DFT results

crystal  symmetry  case  theory  remark  result
Ag1 F6 Te1  P-31c, no. 163  -  PBEsol  -  a-axis lattice constant 5.730 Å; unit-cell parameter c 10.47 Å
MnTiF₆ (manganese titanium fluoride)  Fm-3m, no. 225  -  HISS  doubtful  directional harmonic mean hole mass ⟨1/mh*⟩⁻¹ 1.509 m₀
NiAgCu₅ intermetallic  I4mm, no. 107  neutral Cu vacancy (V_{Cu}) (site 4 of 5), 35-atom simulation cell, with respect to the elemental phases  PET-MAD-S 1.6 (machine-learned potential)  -  formation energy E_f 0.99 eV
Cs1 Nb1 O8 P2  C2/m, no. 12  F-on-O substitution (F_{O}) (site 1 of 3), 1-in-24 replacement  SOGGA  -  total magnetic moment per cell 1.001 μB; largest on-site spin moment 0.287 μB